Task: estimate the LDA result for rhombohedral LiMg2(10-10) (R32) (film 7.9 angstroms in thickness) (remark: doubtful).
Answer: density of states within about 0.2 eV of the Fermi energy 0.523 states/eV per atom

Q: What does PBE give for orthorhombic PtPdSi2 (Pmc21)?
A: The density of states within about 0.2 eV of the Fermi energy is 0.240 states/eV per atom.

Q: What does revPBE give for Hf3CN2 (Immm)?
A: The density of states within about 0.2 eV of the Fermi energy is 0.258 states/eV per atom.

Task: estimate the PBEsol result for C54 titanium digermanide(100) (film 5.0 angstroms in thickness).
Answer: density of states within about 0.2 eV of the Fermi energy 0.702 states/eV per atom

Q: What does PBEsol give for a (010) film of Ba2AlSb (~10 Å thick, indexed on the ordered crystal's axes, outermost Sb replaced by P)?
A: The density of states within about 0.2 eV of the Fermi energy is 0.863 states/eV per atom.

Task: estimate the PBEsol result for rhombohedral MoRe(10-10) (R-3m) (film 4.8 angstroms in thickness).
Answer: density of states within about 0.2 eV of the Fermi energy 1.221 states/eV per atom

Task: estimate the LDA result for a (110) film of nickel monoaluminide (≈14-Å-thick layer).
Answer: density of states within about 0.2 eV of the Fermi energy 0.492 states/eV per atom

Q: What does PBEsol give for orthorhombic TiVSi4(010) (Amm2) (film 5.2 angstroms in thickness)?
A: The density of states within about 0.2 eV of the Fermi energy is 0.739 states/eV per atom.

Q: What does PBEsol give for trigonal TiMoC (P3m1)?
A: The density of states within about 0.2 eV of the Fermi energy is 0.641 states/eV per atom and the average Fermi velocity is 2.003 10⁵ m/s.

Task: estimate the r2SCAN result for hexagonal Ta2VN3 (P-62m).
Answer: density of states within about 0.2 eV of the Fermi energy 0.173 states/eV per atom

Task: estimate the r2SCAN result for beta-cobalt monoaluminide(110) (film 9.9 angstroms in thickness).
Answer: density of states within about 0.2 eV of the Fermi energy 0.509 states/eV per atom

Task: estimate the PBE result for wolfram(110) (film 6.8 angstroms in thickness).
Answer: density of states within about 0.2 eV of the Fermi energy 0.908 states/eV per atom

Q: What does PBEsol give for rhombohedral CoAuSi4(11-20) (R-3m) (film 7.8 angstroms in thickness)?
A: The density of states within about 0.2 eV of the Fermi energy is 0.403 states/eV per atom.

Task: estimate the PBEsol result for tetragonal CoCuAl2(110) (P4/mmm) (film 4.0 angstroms in thickness).
Answer: density of states within about 0.2 eV of the Fermi energy 0.760 states/eV per atom, spin polarization near the Fermi level -30.63 % and largest on-site spin moment 0.604 Bohr magnetons

Task: estimate the PBE result for pyrite palladium diselenide(100) (film 12.4 angstroms in thickness).
Answer: density of states within about 0.2 eV of the Fermi energy 0.459 states/eV per atom

Q: What does PBE give for a (10-10) film of titanium (≈13 Å thick, Ti → Nb substitution at the outermost Ti sites)?
A: The density of states within about 0.2 eV of the Fermi energy is 1.385 states/eV per atom.

Task: estimate the PBEsol result for a (010) film of TaWMo (~14 Å thick, indexed on the ordered crystal's axes, outermost Mo replaced by Ru).
Answer: density of states within about 0.2 eV of the Fermi energy 0.654 states/eV per atom

Task: estimate the PW91 result for hexagonal ordered Hf0.5Zr0.5C(11-20) (P-6m2) (film 10.0 angstroms in thickness).
Answer: density of states within about 0.2 eV of the Fermi energy 0.396 states/eV per atom

Q: What does LDA give for trigonal PdNiSi(11-20) (P3m1) (film 7.9 angstroms in thickness)?
A: The density of states within about 0.2 eV of the Fermi energy is 0.584 states/eV per atom.

Q: What does PBE give for a (100) film of moly disilicide (≈8 Å thick, Mo → V substitution at the outermost Mo sites)?
A: The density of states within about 0.2 eV of the Fermi energy is 0.611 states/eV per atom, the spin polarization near the Fermi level is 6.61 % and the largest on-site spin moment is 1.019 Bohr magnetons.

Task: estimate the AM05 result for hexagonal ordered WGe0.5Si0.5 (P-6m2).
Answer: density of states within about 0.2 eV of the Fermi energy 0.327 states/eV per atom and average Fermi velocity 4.658 10⁵ m/s

Task: estimate the LDA result for CoPtSi2 (Pmc21).
Answer: density of states within about 0.2 eV of the Fermi energy 0.241 states/eV per atom

Q: What does PBE give for trigonal TiMoN2(10-10) (P-3m1) (film 7.4 angstroms in thickness)?
A: The density of states within about 0.2 eV of the Fermi energy is 0.577 states/eV per atom.

Q: What does rev-vdW-DF2 give for monoclinic Hf2CN(010) (C2/m) (film 4.9 angstroms in thickness) (remark: doubtful)?
A: The density of states within about 0.2 eV of the Fermi energy is 0.491 states/eV per atom.

Task: estimate the PBE result for orthorhombic ordered NiGe0.5Si0.5(110) (Pmm2) (film 9.1 angstroms in thickness).
Answer: density of states within about 0.2 eV of the Fermi energy 0.288 states/eV per atom

Task: estimate the optB88-vdW result for AuCu3-type LaPd3(111) (film 4.8 angstroms in thickness).
Answer: density of states within about 0.2 eV of the Fermi energy 0.360 states/eV per atom

Q: What does rev-vdW-DF2 give for MnP-type platinum monogermanide?
A: The density of states within about 0.2 eV of the Fermi energy is 0.251 states/eV per atom.

Task: estimate the PBE result for hexagonal ordered NiSe0.5S0.5(11-20) (P-6m2) (film 5.4 angstroms in thickness).
Answer: density of states within about 0.2 eV of the Fermi energy 0.805 states/eV per atom

Task: estimate the PBEsol result for half-Heusler MgCuSn(110) (film 4.4 angstroms in thickness) (remark: doubtful).
Answer: density of states within about 0.2 eV of the Fermi energy 0.524 states/eV per atom

Task: estimate the r2SCAN result for Ni3In2Sb2 (C2/m).
Answer: density of states within about 0.2 eV of the Fermi energy 0.388 states/eV per atom

Task: estimate the PBEsol result for C40 niobium disilicide(0001) (film 4.4 angstroms in thickness).
Answer: density of states within about 0.2 eV of the Fermi energy 0.554 states/eV per atom

Q: What does LDA give for hexagonal Cu3Sn(0001) (P63/mmc) (film 4.2 angstroms in thickness)?
A: The density of states within about 0.2 eV of the Fermi energy is 0.479 states/eV per atom.